First-principles data

Calculations on a Ga atom (bonded to 3 C, and to O of the surface) of intact adsorbed GaMe3 on hydroxylated monoclinic HfO2(-111), with 2.3 terminal OH and 2.3 bridging OH per nm² (coverage 0.76 per nm²) with r²SCAN+rVV10 yield a shortest bond length Ga-C of 1.97 Å, a longest bond length Ga-C of 2.00 Å, a bond length Ga-O (to the surface) of 2.07 Å and a height above the adsorbate-free surface's top heavy atom of 1.5 Å.
Calculations on Ce-substituted wurtzite Zn₀.₆₇Mg₀.₃₃O (cation-site fraction 4.17%) with compensating cation vacancies (cation-site fraction 4.17%) (σ = 0, single SQS configuration, Zn₂₈Mg₁₆Ce₂O₄₈) with r²SCAN+rVV10 yield an effective coordination number of Zn of 4.0, a mean bond length of Zn of 1.970 Å, an effective coordination number of Mg of 4.0, a mean bond length of Mg of 1.972 Å, an effective coordination number of Ce of 4.4 and a mean bond length of Ce of 2.173 Å.
Calculations on the gas-phase reaction ZrCl3(OMe) → ZrCl2(OMe) + Cl with a collision-limit estimate on ωB97M-V//PBE0-D3(BJ) (remark: not checked against measurements) yield a log10 of an upper bound on the high-pressure rate constant in s⁻¹ (200 °C) of -35.5, a log10 of an upper bound on the high-pressure rate constant in s⁻¹ (300 °C) of -26.2 and a log10 of an upper bound on the high-pressure rate constant in s⁻¹ (400 °C) of -19.7.
With transition-state theory on optB88-vdW//r²SCAN+rVV10, we obtain for the reaction O-H* + Ru(tmm)(CO)3 → O-Ru(CO)3(tmm·H)* (Ru(tmm)(CO)3 = tricarbonyl(trimethylenemethane)ruthenium) on a-SiO₂ with an OH site density of 4.1 sites/nm² (1.45 nm² slab cell, gas phase at 10 Pa) (remark: r2SCAN+rVV10 missed its lab check on sticking probabilities; one patch of a glass that a learned potential made; the reference surface relaxed to a lower form; the slab has a lower form) a Arrhenius activation energy of the reaction from the adsorbed state (250 °C) of 0.85 eV, a log10 of the rate constant of the reaction from the adsorbed state in s⁻¹ (250 °C) of 3.8, a log10 of the reverse rate constant in s⁻¹ (250 °C) of 2.2 and a log10 of the forward rate per site in s⁻¹, ignoring the reverse reaction (250 °C) of -0.5.
With r²SCAN on HSE06 geometries, we obtain for a germanium-for-nitrogen substitution in beta-Si₃N₄ [P6₃/m] (charge 0, spin 1/2, on the N site with 3 Si at a mean 1.73 Å, about C3h symmetry, nucleus: N with 3 Si at 1.76 Å, 2.84 Å from the atom with the most spin, mean of 2 alike) (remark: this charge is never the stable one; in a test radical the isotropic part was over 25% off the all-electron value) an isotropic ¹⁴N hyperfine coupling a of 24.6 MHz and an axial ¹⁴N hyperfine coupling b (A∥ = a + 2b) of 4.91 MHz.
Calculations on the aqueous cleavage of the Si-O bond of Si(OSiH3)F2-OSiH3 (a cluster model of SiO2) by H2O2 (keeping its O-O bond) (3 further explicit waters, etchant at 1 mol/L, associative path) with ωB97M-V/C-PCM//B3LYP-D4 (remark: this method missed its lab check; the change with temperature is unreliable) yield a log10 of the Eyring rate per bond in s⁻¹ (80 °C, 1 mol/L of etchant) of 0.1.
Calculations on w-GaN:Sc with Sc at 4.17% of cation sites (cell and ions relaxed to zero stress, one Ga₄₆Sc₂N₄₈ SQS cell, single ferroelectric domain) with DFT (PBEsol) (remark: the same calculation in r2SCAN+rVV10 missed its lab check) yield a piezoelectric constant d33 of 3.2 pm/V, a piezoelectric constant d31 of -1.6 pm/V, a piezoelectric constant d15 of -3.3 pm/V and a piezoelectric constant d33,f of a clamped film (along c) of 2.31 pm/V.
With optB88-vdW//rev-vdW-DF2, we obtain for CH3CH adsorbed on Ru(0001) (remark: the same calculation in rev-vdW-DF2 missed its lab check) a formation energy (against CH4(g) and H2(g)) of 1.00 eV.
With PBE0-D3(BJ)/SMD//B3LYP-D4 with no outer waters, we obtain for the aqueous conversion of [Co(C6H4O2)2]²⁻ (distorted tetrahedral, quartet, ligand bound by 4 phenolic O) to [Co(C6H4O2)2(H2O)]²⁻ (trigonal bipyramidal, quartet, ligand bound by 4 phenolic O) (balanced by liquid water; ligand, in any protonation state: catecholate) (remark: not checked against measurements) a standard Gibbs energy change at 25 °C of 21.3 kJ/mol.
Calculations on the gas-phase reaction ZrPh4 → ZrPh3 + Ph with a collision-limit estimate on ωB97M-V//PBE0-D3(BJ) (remark: not checked against measurements) yield a log10 of an upper bound on the high-pressure rate constant in s⁻¹ (200 °C) of -19.2, a log10 of an upper bound on the high-pressure rate constant in s⁻¹ (300 °C) of -12.3 and a log10 of an upper bound on the high-pressure rate constant in s⁻¹ (400 °C) of -7.5.
With DFT (r2SCAN), we obtain for a Zn atom (with a share of the trapped electrons; neighbours O at 1.99, 2.08 and 2.16 Å; nearest metal Ga at 2.52 Å; 1.64 Å from the defect) at an O vacancy (charge 0; the missing O was bonded to 1 In, 1 Ga and 1 Zn; nearest metals Ga at 1.4 Å, Zn at 1.6 Å, In at 2.4 Å, Ga at 3.1 Å and In at 3.4 Å) in amorphous 1:3:2 indium-gallium-zinc oxide (remark: a learned potential made the glass) a gain of s electrons in the atom's sphere (relative to the same atom without the defect) of 0.06.
Calculations on Si(OEt)4 adsorbed on hydroxylated α-Al2O3(0001), with 15.3 bridging OH per nm² (coverage 0.73 per nm², intact) with r²SCAN+rVV10 (remark: not checked against measurements) yield an adsorption energy (negative if bound) of -1.13 eV.
With CCSD(T)//ωB97X-D3(BJ), we obtain for dissociative electron attachment to gas-phase SbHF yielding F⁻ and SbH (remark: not checked against measurements) a thermochemical threshold energy at 0 K of 0.85 eV.
Calculations on w-GaN:Sc with Sc at 58.3% of cation sites (unstressed, one Sc₂₈Ga₂₀N₄₈ SQS, +P to −P along the lowest unconstrained path located, 48 f.u. switched) with DFT (PBEsol) (remark: not checked against measurements) yield a switching barrier of 17.9 meV per formula unit.
Calculations on the reaction Mo(CO)6 → Mo(CO)5* + CO* at a full inhibitor layer of pyrrole (bound by pyrrole → C4H4N* + ½ H2; 4.6 per nm²) on Mo (110), bare (1.54 nm² slab cell, gas phase at 10 Pa) with transition-state theory on rev-vdW-DF2//r²SCAN+rVV10 (remark: not checked against measurements; a structure isn't fully relaxed; from a constrained structure, not a true saddle; the final products' energy is unknown; with estimated vibrations) yield a log10 of the net rate per site in s⁻¹, ignoring competing reactions (150 °C) of -42.8, a log10 of the net rate per site in s⁻¹, ignoring competing reactions (250 °C) of -35.4 and a log10 of the net rate per site in s⁻¹, ignoring competing reactions (350 °C) of -30.2.
Calculations on Cl on O's site in amorphous InGaZnO4 of low density (4.75 g/cm³) (Fermi level at the conduction band minimum, against ½Cl2 and ½O2) with DFT (r2SCAN) (remark: a learned potential made the glass; not checked against measurements; some of its traps are shallow in r2SCAN, and may ionise in a larger cell) yield a standard deviation over sites of the formation energy (charge -1) of 0.45 eV.